Relaxed structures from a DFT study of these cases:
- tricarbonyl(trimethylenemethane)ruthenium adsorbed on a full inhibitor layer of ethanol (bound by EtOH + OH* → C2H5O* + H2O; 4.5 per nm²) on hydroxylated monoclinic ZrO2(-111), with 4.5 bridging OH per nm²
- the reaction [C2H5O]* + Ru(tmm)(CO)3 → [C2H5O]Ru(tmm)(CO)2* + CO (Ru(tmm)(CO)3 = tricarbonyl(trimethylenemethane)ruthenium) at a full inhibitor layer of ethanol (bound by EtOH + OH* → C2H5O* + H2O; 4.5 per nm²) on hydroxylated monoclinic ZrO2(-111), with 4.5 bridging OH per nm²
- the reaction Ru(tmm)(CO)3 → Ru(tmm)(CO)2* + CO (Ru(tmm)(CO)3 = tricarbonyl(trimethylenemethane)ruthenium) at a full inhibitor layer of ethanol (bound by EtOH + OH* → C2H5O* + H2O; 4.5 per nm²) on hydroxylated monoclinic ZrO2(-111), with 4.5 bridging OH per nm²
- tricarbonyl(trimethylenemethane)ruthenium adsorbed on a full inhibitor layer of ethanol (bound by EtOH + OH* → C2H5O* + H2O; 4.5 per nm²), less one molecule per cell, on hydroxylated monoclinic ZrO2(-111), with 4.5 bridging OH per nm²
- the reaction O-H* + Ru(tmm)(CO)3 → O-Ru(CO)3(tmm·H)* (Ru(tmm)(CO)3 = tricarbonyl(trimethylenemethane)ruthenium) at a full inhibitor layer of ethanol (bound by EtOH + OH* → C2H5O* + H2O; 4.5 per nm²), less one molecule per cell, on hydroxylated monoclinic ZrO2(-111), with 4.5 bridging OH per nm²
- the reaction [C2H5O]* + Ru(tmm)(CO)3 → [C2H5O]Ru(tmm)(CO)2* + CO (Ru(tmm)(CO)3 = tricarbonyl(trimethylenemethane)ruthenium) at a full inhibitor layer of ethanol (bound by EtOH + OH* → C2H5O* + H2O; 4.5 per nm²), less one molecule per cell, on hydroxylated monoclinic ZrO2(-111), with 4.5 bridging OH per nm²
- the reaction Ru(tmm)(CO)3 → Ru(tmm)(CO)2* + CO (Ru(tmm)(CO)3 = tricarbonyl(trimethylenemethane)ruthenium) at a full inhibitor layer of ethanol (bound by EtOH + OH* → C2H5O* + H2O; 4.5 per nm²), less one molecule per cell, on hydroxylated monoclinic ZrO2(-111), with 4.5 bridging OH per nm²

They can include metastable forms and reference structures, such as a clean host or a free molecule. Learned potentials proposed many of the starting structures, and made any amorphous part.

A slab (C17H38O81RuZr36), relaxed in r2SCAN+rVV10 with the first 45 atoms held:
173
Lattice="11.9703 0 0 -4.9808 11.1149 0 0 0 30" pbc="T T F"
H 0.136 2.003 6.001
H 6.455 5.707 6.001
H 0.808 9.414 6
H 7.439 2.711 6.131
H 1.79 6.416 6.131
H -3.862 10.115 6.135
O -0.314 2.757 6.399
O 6.005 6.461 6.4
O 0.357 10.167 6.4
O 7.946 3.331 6.665
O 2.297 7.037 6.664
O -3.355 10.739 6.665
O 10.665 0.424 7.316
O 5.014 4.129 7.315
O -0.636 7.834 7.316
O 4.149 0.677 7.63
O 8.146 0.699 7.563
Zr 9.684 2.355 7.648
O -1.501 4.382 7.631
O 2.496 4.404 7.561
Zr 4.033 6.059 7.648
O -3.155 8.109 7.562
O 4.819 8.087 7.63
Zr -1.617 9.764 7.648
Zr 3.741 2.632 8.046
Zr -1.91 6.337 8.046
Zr 4.411 10.042 8.046
Zr 6.226 0.108 8.101
Zr 0.575 3.813 8.1
Zr 6.894 7.518 8.101
O 1.751 2.014 8.175
O 8.07 5.719 8.178
O 2.42 9.424 8.178
Zr 0.501 0.4 8.405
Zr 6.821 4.106 8.405
Zr 1.17 7.811 8.405
O 5.89 2.14 8.743
O 0.24 5.845 8.743
O 6.559 9.55 8.743
O -0.659 2.231 9.026
O 5.661 5.936 9.027
O 0.01 9.641 9.027
O 8.57 3.07 9.241
O 2.919 6.775 9.241
O -2.731 10.48 9.241
O 3.802 3.035 9.981
O -1.853 6.728 9.981
O 4.47 10.434 9.997
O 6.686 0.18 10.318
O 1.028 3.89 10.296
O 7.35 7.608 10.314
O 0.244 0.315 10.542
O 6.562 4.021 10.538
O 0.916 7.736 10.545
Zr -0.091 5.733 10.843
Zr 5.559 2.031 10.852
Zr 6.214 9.448 10.866
O 4.248 0.466 11.011
O -1.407 4.164 11.023
O 4.909 7.878 11.019
Zr -0.268 2.331 11.134
Zr 6.05 6.037 11.134
Zr 0.397 9.75 11.176
Zr 8.617 3.54 11.266
Zr 2.96 7.26 11.276
Zr -2.675 10.97 11.253
O 9.758 1.726 11.442
O 4.11 5.446 11.448
O -1.556 9.142 11.426
Zr 8.43 0.158 11.607
Zr 2.776 3.88 11.574
Zr -2.874 7.571 11.575
O 1.798 1.884 11.867
O 8.111 5.567 11.873
O 2.458 9.286 11.909
O 7.3 1.982 12.076
O 1.649 5.696 12.059
O -3.992 9.41 12.106
O 4.526 2.905 12.438
O -1.129 6.59 12.429
O 5.212 10.299 12.485
O -0.168 2.864 13.148
O 6.154 6.61 13.143
O 0.448 10.255 13.202
O 8.972 3.645 13.447
O -2.292 11.092 13.396
O 3.326 7.358 13.458
O 8.125 0.062 13.733
O 2.485 3.79 13.696
O -3.188 7.458 13.686
Zr 1.569 1.79 14.017
Zr 7.885 5.473 14.023
Zr 2.199 9.195 14.053
O 0.259 0.212 14.211
O 6.55 3.924 14.178
O 0.906 7.61 14.199
Zr -3.53 9.511 14.304
Zr 7.708 2.083 14.374
Zr 4.573 3.332 14.381
Zr 2.091 5.803 14.382
Zr -1.073 6.981 14.371
Zr 5.258 10.736 14.45
O 5.736 1.515 14.73
Zr -1.246 3.568 14.661
O 0.123 5.194 14.699
Zr 5.097 7.297 14.666
O -1.483 8.945 14.831
O 6.522 8.943 14.812
Zr -0.666 10.995 14.767
O 9.821 1.63 14.891
O 4.19 5.352 14.922
O 4.005 9.131 15.145
O 3.302 1.802 15.151
O -2.343 5.422 15.153
O 0.443 2.6 15.692
O 6.785 6.332 15.68
O 1.09 10.046 15.726
O -2.73 10.58 16.039
O 7.845 2.665 16.302
O 2.167 6.356 16.322
H 1.755 0.23 16.354
H 7.224 0.272 16.81
H 6.504 4.139 16.822
H 7.86 7.681 16.819
H 0.84 7.858 16.798
H 1.466 3.974 16.863
C 7.264 6.762 16.94
O 5.881 10.904 16.944
C 0.8 3.107 16.969
C 1.632 10.486 16.965
H 0.282 6.211 17.129
H 6.004 2.483 17.195
C 6.873 3.164 17.176
H -0.988 4.321 17.218
C 1.169 6.87 17.157
H 7.927 5.994 17.353
H 2.289 9.705 17.364
H 1.344 2.336 17.526
H 5.489 7.869 17.508
H 4.851 0.478 17.556
C -0.459 3.5 17.723
H -1.145 2.653 17.811
H 5.447 6.14 17.919
C 6.091 7.021 17.865
C 0.508 10.785 17.937
C 6.403 10.867 17.968
H -0.116 9.902 18.093
H -2.896 9.268 18.155
H 2.543 0.519 18.317
C 7.434 3.301 18.581
H 8.296 3.972 18.582
C 1.661 6.979 18.589
H 2.537 7.63 18.641
H -0.226 3.866 18.725
H 5.877 0.002 18.903
H 6.428 7.269 18.872
H 7.766 2.329 18.954
H 1.952 5.997 18.969
H 0.883 7.39 19.239
C -3.162 9.25 19.207
H 6.681 3.699 19.267
C 2.236 0.5 19.354
H -3.302 8.281 19.67
Ru -4.786 10.733 19.697
H 2.422 1.397 19.933
C -2.761 10.352 20.023
C 11.372 1.196 20.439
C 5.862 9.523 20.368
O 5.088 8.802 20.801
O 10.929 2.14 20.907
C -3.307 10.373 21.344
H -3.459 9.434 21.861
H 1.852 0.125 21.969

A slab (C10H32O78Zr36), relaxed in r2SCAN+rVV10 with the first 45 atoms held:
156
Lattice="11.9703 0 0 -4.9808 11.1149 0 0 0 27.5" pbc="T T F"
H 0.136 2.003 6.001
H 6.455 5.707 6.001
H 0.808 9.414 6
H 7.439 2.711 6.131
H 1.79 6.416 6.131
H -3.862 10.115 6.135
O -0.314 2.757 6.399
O 6.005 6.461 6.4
O 0.357 10.167 6.4
O 7.946 3.331 6.665
O 2.297 7.037 6.664
O -3.355 10.739 6.665
O 10.665 0.424 7.316
O 5.014 4.129 7.315
O -0.636 7.834 7.316
O 4.149 0.677 7.63
O 8.146 0.699 7.563
Zr 9.684 2.355 7.648
O -1.501 4.382 7.631
O 2.496 4.404 7.561
Zr 4.033 6.059 7.648
O -3.155 8.109 7.562
O 4.819 8.087 7.63
Zr -1.617 9.764 7.647
Zr 3.741 2.632 8.046
Zr -1.91 6.337 8.046
Zr 4.411 10.042 8.046
Zr 6.226 0.108 8.101
Zr 0.575 3.813 8.1
Zr 6.894 7.518 8.101
O 1.751 2.014 8.175
O 8.07 5.719 8.178
O 2.42 9.424 8.178
Zr 0.501 0.4 8.405
Zr 6.821 4.106 8.405
Zr 1.17 7.811 8.405
O 5.89 2.14 8.743
O 0.24 5.845 8.743
O 6.559 9.55 8.743
O -0.659 2.231 9.026
O 5.661 5.936 9.027
O 0.01 9.641 9.027
O 8.57 3.07 9.241
O 2.919 6.775 9.241
O -2.731 10.48 9.241
O 3.798 3.04 9.982
O -1.849 6.726 9.983
O 4.474 10.449 9.984
O 6.682 0.182 10.309
O 1.029 3.887 10.305
O 7.35 7.604 10.307
O 0.246 0.319 10.543
O 6.566 4.029 10.536
O 0.912 7.732 10.543
Zr 5.557 2.04 10.847
Zr 6.215 9.442 10.848
Zr -0.091 5.731 10.85
O 4.249 0.471 11.004
O -1.403 4.161 11.029
O 4.904 7.872 10.989
Zr 6.043 6.039 11.135
Zr -0.257 2.325 11.162
Zr 0.393 9.748 11.159
Zr 8.622 3.545 11.267
Zr 2.96 7.257 11.272
Zr -2.678 10.99 11.257
O -1.554 9.149 11.434
O 9.767 1.723 11.469
O 4.108 5.449 11.466
Zr 8.418 0.162 11.582
Zr 2.764 3.867 11.595
Zr -2.869 7.574 11.566
O 1.807 1.886 11.899
O 8.111 5.576 11.88
O 2.448 9.288 11.897
O 7.305 1.995 12.061
O 1.646 5.697 12.067
O -3.993 9.405 12.083
O 4.538 2.921 12.43
O -1.126 6.603 12.444
O 5.15 10.236 12.445
O 6.167 6.667 13.143
O -0.14 2.913 13.165
O 0.46 10.272 13.187
O -2.268 11.085 13.393
O 8.995 3.659 13.453
O 3.321 7.372 13.458
O 8.133 0.081 13.711
O 2.491 3.798 13.72
O -3.178 7.496 13.683
O 0.186 0.237 13.924
Zr 7.897 5.5 14.024
Zr 2.215 9.205 14.044
Zr 1.576 1.741 14.113
O 6.576 3.956 14.171
O 0.902 7.638 14.21
Zr -3.563 9.538 14.254
Zr 7.736 2.103 14.372
Zr 4.596 3.364 14.365
Zr 2.089 5.811 14.384
Zr -1.078 7.032 14.388
Zr 5.255 10.763 14.368
O 5.786 1.53 14.695
Zr -1.223 3.601 14.657
O 0.118 5.234 14.728
Zr 5.096 7.314 14.668
Zr -0.621 11.029 14.723
O 9.84 1.624 14.921
O 4.208 5.39 14.916
O -1.532 9 14.934
O 6.525 9.032 14.868
O 3.397 1.839 15.117
O 4.011 9.149 15.134
O -2.34 5.462 15.152
O 0.441 2.612 15.707
O 6.8 6.384 15.685
O 1.099 10.064 15.707
O -3.003 10.952 15.803
O 7.843 2.693 16.301
O 2.174 6.344 16.327
H 8.011 7.683 16.748
H -3.313 11.005 16.708
H 6.507 4.185 16.794
H 0.836 7.828 16.825
H 7.155 0.299 16.855
C 7.327 6.836 16.919
C 0.775 2.986 17.033
H 1.46 3.845 17.014
C 1.567 10.505 16.973
H 5.967 2.531 17.125
C 6.848 3.197 17.145
H 0.308 6.172 17.17
C 1.185 6.844 17.179
H -0.99 4.209 17.347
H 7.919 6.032 17.369
H 5.645 8.104 17.418
H 2.207 9.73 17.408
H 4.734 0.474 17.472
H 1.3 2.156 17.522
H 10.774 2.501 17.789
C -0.493 3.336 17.794
C 6.198 7.256 17.84
C 0.383 10.786 17.881
H 5.503 6.427 17.993
H -0.233 9.89 17.998
C 7.357 3.307 18.572
H 8.23 3.962 18.614
C 1.709 6.965 18.6
H 2.578 7.626 18.627
H -0.273 3.608 18.828
H 6.581 7.572 18.813
H 5.692 0.006 18.868
H 7.658 2.325 18.945
H 2.018 5.987 18.975
H 6.586 3.71 19.233
H 0.943 7.369 19.267

A slab (C17H38O81RuZr36), relaxed in r2SCAN+rVV10 with the first 45 atoms held:
173
Lattice="11.9703 0 0 -4.9808 11.1149 0 0 0 30" pbc="T T F"
H 0.136 2.003 6.001
H 6.455 5.707 6.001
H 0.808 9.414 6
H 7.439 2.711 6.131
H 1.79 6.416 6.131
H -3.862 10.115 6.135
O -0.314 2.757 6.399
O 6.005 6.461 6.4
O 0.357 10.167 6.4
O 7.946 3.331 6.665
O 2.297 7.037 6.664
O -3.355 10.739 6.665
O 10.665 0.424 7.316
O 5.014 4.129 7.315
O -0.636 7.834 7.316
O 4.149 0.677 7.63
O 8.146 0.699 7.563
Zr 9.684 2.355 7.648
O -1.501 4.382 7.631
O 2.496 4.404 7.561
Zr 4.033 6.059 7.648
O -3.155 8.109 7.562
O 4.819 8.087 7.63
Zr -1.617 9.764 7.648
Zr 3.741 2.632 8.046
Zr -1.91 6.337 8.046
Zr 4.411 10.042 8.046
Zr 6.226 0.108 8.101
Zr 0.575 3.813 8.1
Zr 6.894 7.518 8.101
O 1.751 2.014 8.175
O 8.07 5.719 8.178
O 2.42 9.424 8.178
Zr 0.501 0.4 8.405
Zr 6.821 4.106 8.405
Zr 1.17 7.811 8.405
O 5.89 2.14 8.743
O 0.24 5.845 8.743
O 6.559 9.55 8.743
O -0.659 2.231 9.026
O 5.661 5.936 9.027
O 0.01 9.641 9.027
O 8.57 3.07 9.241
O 2.919 6.775 9.241
O -2.731 10.48 9.241
O 3.799 3.025 9.985
O -1.845 6.739 9.98
O 4.468 10.44 9.997
O 6.686 0.183 10.313
O 1.031 3.885 10.302
O 7.344 7.605 10.309
O 0.249 0.321 10.542
O 6.564 4.019 10.541
O 0.916 7.731 10.54
Zr 5.562 2.028 10.854
Zr -0.094 5.733 10.853
Zr 6.199 9.459 10.883
O 4.247 0.465 11.022
O -1.408 4.174 11.019
O 4.906 7.877 11.033
Zr -0.265 2.33 11.142
Zr 6.055 6.035 11.131
Zr 0.411 9.743 11.133
Zr 8.616 3.548 11.263
Zr 2.963 7.247 11.266
Zr -2.676 10.967 11.264
O 9.758 1.743 11.441
O 4.103 5.436 11.435
O -1.543 9.148 11.441
Zr 8.453 0.161 11.625
Zr 2.775 3.867 11.585
Zr -2.873 7.575 11.56
O 1.799 1.87 11.893
O 8.124 5.581 11.867
O 2.469 9.28 11.892
O 7.305 1.981 12.078
O 1.643 5.689 12.068
O -3.991 9.407 12.082
O -1.121 6.617 12.445
O 4.519 2.89 12.45
O 5.213 10.333 12.495
O -0.169 2.893 13.143
O 6.147 6.565 13.128
O 0.485 10.272 13.153
O 8.962 3.675 13.443
O 3.299 7.342 13.449
O -2.318 11.057 13.456
O 2.477 3.771 13.712
O -3.168 7.492 13.679
O 8.125 0.062 13.753
Zr 7.858 5.484 14.025
Zr 2.236 9.186 14.035
Zr 1.549 1.79 14.051
O 0.265 0.203 14.2
O 6.535 3.923 14.158
O 0.882 7.652 14.223
Zr -3.591 9.483 14.287
Zr 7.73 2.104 14.363
Zr 4.562 3.32 14.396
Zr 2.067 5.794 14.38
Zr -1.092 7.043 14.391
Zr 5.259 10.747 14.538
Zr -1.257 3.613 14.649
Zr 5.066 7.293 14.635
O 6.449 8.884 14.613
O 5.756 1.521 14.713
O 0.085 5.259 14.687
Zr -0.552 11.006 14.667
O 9.81 1.668 14.877
O 4.166 5.324 14.897
O -1.572 9.074 15.007
O -2.361 5.48 15.141
O 3.299 1.713 15.169
O 3.983 9.115 15.153
O 6.738 6.33 15.646
O 0.421 2.675 15.652
O 1.133 10.052 15.698
O 7.811 2.707 16.286
O 2.164 6.32 16.316
O -3.739 9.945 16.464
H 7.366 0.291 16.659
O 6.133 10.803 16.702
H 6.397 4.128 16.757
H 0.867 7.831 16.829
C 1.769 10.524 16.883
C 0.45 2.966 17.042
C 6.852 6.735 16.996
H 7.444 7.654 17.04
C 6.805 3.177 17.138
H -1.173 4.445 17.078
H 5.004 7.893 17.126
C -4.711 10.519 17.127
H 5.967 2.461 17.16
H 1.237 3.704 17.243
H 0.328 6.188 17.224
C 1.213 6.849 17.192
H 10.275 2.739 17.287
H 2.439 9.744 17.258
H 4.801 6.134 17.382
H 5.033 0.539 17.526
C -0.908 3.469 17.509
H 0.679 2.051 17.585
H 7.372 5.961 17.57
C 5.459 6.988 17.562
H -2.579 7.484 17.751
C 0.72 10.877 17.91
H -1.051 8.274 18.168
H 0.121 9.999 18.154
C 2.464 0.978 18.49
O 3.113 1.926 18.543
C 7.334 3.367 18.548
H -0.906 3.621 18.59
H 8.161 4.081 18.553
C 1.789 6.99 18.591
H 5.479 7.181 18.635
H 2.653 7.657 18.577
C -1.928 7.772 18.577
Ru -3.512 10.497 18.735
H 6.148 0.149 18.828
H 7.71 2.421 18.942
H 2.116 6.018 18.966
H -1.589 6.852 19.064
H 6.548 3.736 19.213
H 7.416 7.758 19.153
H 1.049 7.399 19.284
C -2.641 8.62 19.597
C 7.913 8.536 19.708
C 0.427 0.173 19.996
H -0.885 9.747 20.101
C -1.945 9.62 20.276
H 7.445 8.783 20.654
O -0.254 0.68 20.776
H -2.333 10.036 21.198

A slab (C10H32O78Zr36), relaxed in r2SCAN+rVV10 with the first 45 atoms held:
156
Lattice="11.9703 0 0 -4.9808 11.1149 0 0 0 27.5" pbc="T T F"
H 0.136 2.003 6.001
H 6.455 5.707 6.001
H 0.808 9.414 6
H 7.439 2.711 6.131
H 1.79 6.416 6.131
H -3.862 10.115 6.135
O -0.314 2.757 6.399
O 6.005 6.461 6.4
O 0.357 10.167 6.4
O 7.946 3.331 6.665
O 2.297 7.037 6.664
O -3.355 10.739 6.665
O 10.665 0.424 7.316
O 5.014 4.129 7.315
O -0.636 7.834 7.316
O 4.149 0.677 7.63
O 8.146 0.699 7.563
Zr 9.684 2.355 7.648
O -1.501 4.382 7.631
O 2.496 4.404 7.561
Zr 4.033 6.059 7.648
O -3.155 8.109 7.562
O 4.819 8.087 7.63
Zr -1.617 9.764 7.647
Zr 3.741 2.632 8.046
Zr -1.91 6.337 8.046
Zr 4.411 10.042 8.046
Zr 6.226 0.108 8.101
Zr 0.575 3.813 8.1
Zr 6.894 7.518 8.101
O 1.751 2.014 8.175
O 8.07 5.719 8.178
O 2.42 9.424 8.178
Zr 0.501 0.4 8.405
Zr 6.821 4.106 8.405
Zr 1.17 7.811 8.405
O 5.89 2.14 8.743
O 0.24 5.845 8.743
O 6.559 9.55 8.743
O -0.659 2.231 9.026
O 5.661 5.936 9.027
O 0.01 9.641 9.027
O 8.57 3.07 9.241
O 2.919 6.775 9.241
O -2.731 10.48 9.241
O 3.801 3.036 9.98
O -1.858 6.721 9.983
O 4.469 10.426 9.996
O 6.684 0.178 10.318
O 1.025 3.889 10.296
O 7.351 7.607 10.314
O 0.244 0.312 10.543
O 6.563 4.022 10.538
O 0.915 7.736 10.544
Zr -0.091 5.734 10.843
Zr 5.556 2.032 10.852
Zr 6.221 9.442 10.857
O 4.249 0.465 11.015
O -1.404 4.163 11.042
O 4.911 7.877 11.024
Zr -0.268 2.329 11.136
Zr 6.051 6.035 11.136
Zr 0.394 9.747 11.177
Zr 8.616 3.537 11.268
Zr 2.96 7.257 11.278
Zr -2.676 10.969 11.255
O 9.753 1.721 11.434
O -1.561 9.143 11.415
O 4.112 5.447 11.451
Zr 8.421 0.157 11.6
Zr 2.775 3.88 11.573
Zr -2.874 7.572 11.583
O 1.796 1.885 11.867
O 8.114 5.563 11.88
O 2.458 9.279 11.913
O 7.298 1.983 12.072
O 1.649 5.698 12.054
O -3.995 9.409 12.116
O 4.524 2.907 12.434
O -1.12 6.615 12.425
O 5.216 10.305 12.472
O 6.155 6.615 13.145
O -0.185 2.814 13.16
O 0.447 10.228 13.204
O -2.296 11.091 13.395
O 8.976 3.627 13.455
O 3.314 7.355 13.473
O 8.119 0.06 13.723
O 2.489 3.789 13.69
O -3.197 7.449 13.695
Zr 1.571 1.784 14.024
Zr 7.885 5.468 14.03
Zr 2.183 9.191 14.06
O 6.542 3.93 14.155
O 0.269 0.2 14.261
O 0.915 7.6 14.282
Zr -3.518 9.513 14.319
Zr 7.702 2.081 14.377
Zr 4.571 3.333 14.378
Zr 2.088 5.785 14.398
Zr -1.077 6.966 14.373
Zr 5.257 10.724 14.415
O 0.104 5.165 14.615
O 5.735 1.516 14.708
Zr -1.248 3.555 14.669
Zr 5.103 7.295 14.667
O -1.474 8.937 14.785
O 6.517 8.957 14.833
Zr -0.67 10.989 14.782
O 9.816 1.593 14.94
O 4.191 5.361 14.933
O 3.307 1.805 15.149
O 4.004 9.138 15.146
O -2.342 5.413 15.161
O 0.455 2.613 15.681
O 6.793 6.343 15.69
O 1.075 10.06 15.763
O -2.629 10.573 16.034
O 7.826 2.729 16.282
H 1.912 0.219 16.427
O 2.06 6.15 16.372
H 7.589 0.144 16.487
H 7.998 7.692 16.704
H 6.526 4.245 16.792
C 1.715 10.731 16.846
C 7.332 6.838 16.905
C 0.738 2.912 17.037
H 0.101 5.967 16.974
H 0.748 7.616 16.966
H 5.956 2.604 17.131
C 6.852 3.253 17.139
H 1.421 3.77 17.089
H 6.025 0.394 17.237
C 1.003 6.568 17.188
H -1.057 4.097 17.352
H 7.943 6.055 17.367
H 5.644 8.098 17.394
H 1.246 2.059 17.506
H 2.756 8.994 17.56
H 10.72 2.366 17.7
C -0.559 3.209 17.77
C 6.209 7.264 17.829
H 5.525 6.431 18.007
C 2.105 9.778 17.952
H 1.225 9.314 18.399
C 7.382 3.349 18.559
H 8.267 3.989 18.588
C 1.356 6.418 18.657
H 2.644 10.32 18.733
H -0.382 3.434 18.823
H 6.596 7.61 18.79
H 7.67 2.361 18.925
H 1.579 5.374 18.89
H 2.238 7.013 18.901
H 6.629 3.765 19.232
H 0.529 6.746 19.291

A slab (C16H38O80RuZr36), relaxed in r2SCAN+rVV10 with the first 45 atoms held:
171
Lattice="11.9703 0 0 -4.9808 11.1149 0 0 0 30" pbc="T T F"
H 0.136 2.003 6.001
H 6.455 5.707 6.001
H 0.808 9.414 6
H 7.439 2.711 6.131
H 1.79 6.416 6.131
H -3.862 10.115 6.135
O -0.314 2.757 6.399
O 6.005 6.461 6.4
O 0.357 10.167 6.4
O 7.946 3.331 6.665
O 2.297 7.037 6.664
O -3.355 10.739 6.665
O 10.665 0.424 7.316
O 5.014 4.129 7.315
O -0.636 7.834 7.316
O 4.149 0.677 7.63
O 8.146 0.699 7.563
Zr 9.684 2.355 7.648
O -1.501 4.382 7.631
O 2.496 4.404 7.561
Zr 4.033 6.059 7.648
O -3.155 8.109 7.562
O 4.819 8.087 7.63
Zr -1.617 9.764 7.648
Zr 3.741 2.632 8.046
Zr -1.91 6.337 8.046
Zr 4.411 10.042 8.046
Zr 6.226 0.108 8.101
Zr 0.575 3.813 8.1
Zr 6.894 7.518 8.101
O 1.751 2.014 8.175
O 8.07 5.719 8.178
O 2.42 9.424 8.178
Zr 0.501 0.4 8.405
Zr 6.821 4.106 8.405
Zr 1.17 7.811 8.405
O 5.89 2.14 8.743
O 0.24 5.845 8.743
O 6.559 9.55 8.743
O -0.659 2.231 9.026
O 5.661 5.936 9.027
O 0.01 9.641 9.027
O 8.57 3.07 9.241
O 2.919 6.775 9.241
O -2.731 10.48 9.241
O 3.793 3.016 9.985
O -1.852 6.728 9.983
O 4.467 10.43 9.991
O 6.677 0.183 10.31
O 1.028 3.879 10.306
O 7.346 7.597 10.307
O 0.251 0.318 10.539
O 6.564 4.022 10.538
O 0.914 7.731 10.541
Zr 5.555 2.03 10.853
Zr -0.097 5.735 10.855
Zr 6.217 9.449 10.864
O -1.402 4.17 11.043
O 4.248 0.462 11.05
Zr -0.265 2.324 11.138
Zr 6.055 6.031 11.136
O 4.915 7.881 11.054
Zr 0.408 9.741 11.152
Zr 8.615 3.547 11.266
Zr 2.963 7.249 11.263
Zr -2.677 10.952 11.275
O 9.75 1.744 11.42
O 4.1 5.438 11.426
O -1.547 9.141 11.434
Zr 8.434 0.171 11.597
Zr 2.773 3.868 11.585
Zr -2.873 7.57 11.572
O 1.8 1.852 11.905
O 8.121 5.573 11.882
O 2.476 9.281 11.882
O 7.3 1.987 12.069
O 1.645 5.691 12.06
O -3.996 9.401 12.084
O 4.529 2.921 12.438
O -1.121 6.62 12.446
O 5.237 10.386 12.455
O 6.142 6.529 13.145
O -0.19 2.808 13.159
O 0.471 10.227 13.177
O 3.301 7.333 13.448
O 8.961 3.652 13.456
O -2.335 11.031 13.499
O 8.131 0.057 13.717
O 2.466 3.772 13.702
O -3.165 7.468 13.689
Zr 7.864 5.47 14.045
Zr 2.215 9.172 14.03
Zr 1.547 1.764 14.06
O 6.544 3.916 14.205
O 0.877 7.632 14.218
O 0.278 0.181 14.414
Zr 7.731 2.089 14.374
Zr 4.556 3.323 14.387
Zr 2.069 5.792 14.371
Zr -1.092 7.016 14.403
Zr -3.566 9.445 14.352
Zr 5.24 10.713 14.437
O 6.392 8.898 14.514
O 5.747 1.505 14.647
O 0.09 5.212 14.633
Zr 5.071 7.284 14.639
Zr -1.246 3.58 14.66
Zr -0.538 11.009 14.729
O 9.81 1.644 14.913
O 4.152 5.322 14.923
O -1.539 9.041 15.002
O 3.3 1.754 15.14
O 3.985 9.111 15.136
O -2.348 5.435 15.163
O 0.447 2.675 15.705
O 6.766 6.382 15.672
O 1.217 10.065 15.707
O 7.727 2.608 16.316
O 2.086 6.32 16.315
H 2.905 11.051 16.394
O -3.859 9.332 16.46
H 7.154 9.483 16.561
H 1.327 4.252 16.719
H 6.267 3.971 16.789
C 1.939 10.697 16.77
H 10.56 0.574 16.941
C 0.86 3.285 16.925
H 0.127 6.138 16.926
H 0.78 7.785 16.935
H 5.822 2.285 17.034
H 6.374 0.466 17.092
C 6.659 3 17.127
C 6.934 6.356 17.084
C 1.033 6.735 17.142
O -0.885 11.11 17.15
H 1.623 2.662 17.401
H -1.089 4.133 17.378
H 4.96 5.524 17.444
H 7.513 5.473 17.364
H 7.515 7.236 17.385
H 5.025 7.285 17.527
H 4.766 10.087 17.456
C 5.617 10.754 17.499
H 2.728 8.893 17.627
H 1.025 0.906 17.716
C -1.626 10.369 17.671
C -0.347 3.458 17.83
C 5.578 6.364 17.765
C 2.165 9.774 17.94
H -0.835 2.501 18.025
H 1.218 9.447 18.374
Ru -3.109 9.57 18.414
C 6.573 10.569 18.451
C 0.815 0.259 18.561
C 7.077 3.075 18.584
C 1.39 6.551 18.607
H 7.91 3.769 18.712
H 2.736 10.295 18.712
H -0.068 3.909 18.784
H 1.63 5.506 18.809
H 7.408 2.092 18.927
H 5.682 6.334 18.851
H 2.263 7.149 18.871
H 6.155 8.516 19.005
H 6.246 3.403 19.213
C 6.806 9.355 19.231
H 0.559 6.85 19.251
H 0.991 0.746 19.519
C -2.495 9.676 20.146
H 6.894 9.52 20.303
O -2.125 9.769 21.233
